| Compound | System | Theory | Remark | Result |
|---|---|---|---|---|
| reaction Ru(PhEt)(chd)* → Ru(cyclo[CH2CHCHCHCHCH])(PhEt)* + H* on Ru(10-15) precovered with 11.8 H per nm² | 1.69 nm² cell, PhEt: ethylbenzene, chd: 1,3-cyclohexadiene | rev-vdW-DF2 | the barrier may be too low, as DFT didn't follow the whole path | C-H distance in the transition state (breaking bond) 1.49 Å; magnitude of the transition state's imaginary frequency (rigid slab) 785 cm-1; net Bader charge on the adsorbate in the transition state -0.31 e; zero-point correction to the forward barrier -0.10 eV |
| amorphous Ga2O3 | Ga atom (bonded to 5 O; 2.38 Å from the defect) at interstitial H (charge -1; as a hydroxyl; nearest metals Ga at 2.4 Å, Ga at 2.4 Å, Ga at 2.5 Å, Ga at 3.0 Å and Ga at 3.2 Å) | HSE06 on r2SCAN geometries | such values missed their lab check; a learned potential made the glass; metals trap two of the electrons | quadrupole coupling C_Q of ⁷¹Ga -8.6 MHz |
| surface reaction SiH2Cl2(ads) → SiHCl2(ads) + H(ads) on Co/Si-terminated CoSi(100) initially covered with CH2CHCH2 at 3.4 per nm² | periodic surface cell of 1.17 square nanometres | harmonic transition-state theory on RPBE//rev-vdW-DF2 | the layer rearranges into a higher form than its reference, and a lower one may exist; an adsorbed state may be short-lived; it may split as it lands; the reactant is unbound in this method, so this means little | log10 of the forward rate constant in s⁻¹ (200 °C) 11.6; log10 of the forward rate constant in s⁻¹ (300 °C) 11.9; log10 of the forward rate constant in s⁻¹ (400 °C) 12.2 |
| a-GaZnO (Ga:Zn = 1:2) | Zn atom (bonded to 5 O; 3.38 Å from the defect) at an O vacancy (charge 0; the missing O was bonded to 1 Ga and 2 Zn; nearest metals Ga at 1.5 Å, Zn at 1.5 Å, Zn at 2.1 Å, Ga at 3.2 Å and Zn at 3.4 Å) | HSE06 on r2SCAN geometries | such values missed their lab check; a learned potential made the glass | quadrupole coupling C_Q of ⁶⁷Zn -24.1 MHz |
| hydroxylated (-111) surface of monoclinic HfO2, bearing 2.3 terminal and 2.3 bridging OH groups per square nanometre | reaction O-Zr(C5H5)(NMe2)2* + H2O → O-Zr(C5H5)(NMe2)(OH)* + HNMe2 (co-reactant's ligand exchange; following O-H* + ZrCp(NMe2)3 → O-Zr(C5H5)(NMe2)2* + HNMe2; the grafted Zr is bonded to two O of the surface), 1.31 nm² simulation cell | r2SCAN+rVV10 | this method missed its lab check on barriers; a higher saddle may lie on the way; the barrier may be largely the molecule's release from another site | activation barrier (from the adsorbed state) 2.09 eV; transition-state energy (relative to the separated reactants) 0.74 eV; reverse barrier (from the adsorbed products) 0.81 eV |
| one additional F atom incorporated in an amorphous Ru37Ta37N26 matrix | one supercell, rate-limiting saddle of the lowest-barrier percolating path, Ta at 2.09 and 2.17 Å and N at 2.40 Å nearby, without ZPE | r2SCAN meta-GGA | not checked against measurements; for H in metallic glasses such barriers are mostly above the measured ones; a learned potential made the glass | activation energy of permeation (per atom, from F2 gas) -1.40 eV; activation energy of diffusion 2.86 eV |
| C on Si's site with added H near the interface of SiO2 on 4H-SiC(11-20) | 0.9 Å into the 4H-SiC from interface 1 | HISS | one site in one model; the same calculation in HSE06 missed its lab check | transition level above valence band of 4H-SiC (+1/-1) 2.12 eV |
| CHCCHCHO on Rh(100) | - | rev-vdW-DF2 | - | shortest bond from adsorbate C to surface Rh 2.04 Å; shortest bond from adsorbate O to surface Rh 2.02 Å; longest C-H bond length within the adsorbate 1.10 Å; longest C-C bond length within the adsorbate 1.45 Å; C-O bond length within the adsorbate 1.38 Å |